Calculated properties

Task: estimate the DFT (PBEsol) result for SnTaNbO$_6$ (space group Cm, no. 8) (+1% biaxial strain in the (001) plane, other dimensions held).
Answer: calculated VBM–CBM gap 1.94 eV

Q: What does DD-r2SCANH give for Sr2BaPbS4 (space group P2/m)?
A: The calculated VBM–CBM gap is 3.75 eV.